Task: estimate the MACE-MPA-0 (machine-learned potential) result for Ga3AlZnCdO8 in #160.
Answer: bulk modulus K 161 GPa

Q: What does PBEsol give for SnZn2GeO6 in #146?
A: The bulk modulus K is 158 GPa.